| compound | symmetry | theory | result |
|---|---|---|---|
| Ba2CeUO6 | I4/m | HSE06 | highest Ce on-site moment magnitude within atom-centered spheres 0.93 μB; highest U on-site moment magnitude within atom-centered spheres 0.88 μB |
| rhombohedral NiRhO$_2$ | R$\bar{3}$m | r2SCAN+U | intensity reflection coefficient at 450 nm 36 %; intensity reflection coefficient at 550 nm 56 %; intensity reflection coefficient at 633 nm 67 %; intensity reflection coefficient at 650 nm 69 % |
| hexagonal BaAlSn | P6$_3$/mmc | r2SCAN | real permittivity ε′ at 633 nm 10; Im(ε) at 633 nm 18 |
| orthorhombic Sr$_5$Au$_6$ | Cmmm | r2SCAN | resistivity–mean free path product along the worst axis 38.6 ×10⁻¹⁶ Ω m² |